With DFT-PBEsol, we obtain for randomly distributed substitutional Sb on Ru sites in Ru [P6$_3$/mmc] (12.0 defects per 100 lattice sites) a r.m.s. atomic displacement √⟨u²⟩ relative to the lattice sites of 0.11 Å and a largest principal strain against the equal-volume perfect lattice in any cell, good to 2 points of 0.9 %.

Calculations on randomly distributed substitutional Re on Ir sites in Ir [Fm-3m] (12.0 defects per 100 lattice sites) with DFT-PBEsol yield a r.m.s. atomic displacement √⟨u²⟩ relative to the lattice sites of 0.03 Å and a largest principal strain against the equal-volume perfect lattice in any cell, good to 2 points of 0.1 %.

Calculations on randomly distributed substitutional Sb on Al sites in RuAl [Pm-3m] (25.0 defects per 100 lattice sites, i.e. 50% of the Al sublattice) with DFT-PBEsol yield a r.m.s. atomic displacement √⟨u²⟩ relative to the lattice sites of 0.07 Å and a largest principal strain against the equal-volume perfect lattice in any cell, good to 2 points of 0.2 %.